Simulation summary

Calculations on MgIn2S4 (Imma) with DFT-r2SCAN (remark: in the model cell's axes, which needn't be the real crystal's) yield a C11 of 129 GPa, a C12 of 37.0 GPa, a C13 of 64.2 GPa, a C33 of 96.4 GPa, a C44 of 42.1 GPa and a C66 of 16.1 GPa.

With LAK, we obtain for inverse spinel Fe2NiO4 (Imma) (remark: in the model cell's axes, which needn't be the real crystal's) a C11 of 302 GPa, a C12 of 114 GPa, a C13 of 142 GPa, a C33 of 274 GPa, a C44 of 84.8 GPa and a C66 of 56.9 GPa.